[r²SCAN] Mg₃ZnGa₃ [No. 12]: Re εr at 633 nm wavelength = 0.68, imaginary part of the relative permittivity at 633 nm = 33